First-principles data

DFT-r2SCAN run on intermetallic Mg3Sc4Cu (space group P4/mmm, tetragonal) finished: mass per unit volume = 3.014 g/cm^3, average nearest-neighbor distance = 3.019 Å, cell parameter a = 3.316 Å, c-axis length = 15.85 Å, ⟨d⟩ from the Cu site to its 8 NNs = 2.801 Å
DFT-r2SCAN run on strontium nickel phosphide (SrNiP) (space group P-6m2, hexagonal) finished: mass per unit volume = 4.946 g/cm^3, average nearest-neighbor distance = 2.564 Å, cell parameter a = 3.899 Å, c-axis length = 4.520 Å, ⟨d⟩ from the Ni site to its 3 NNs = 2.251 Å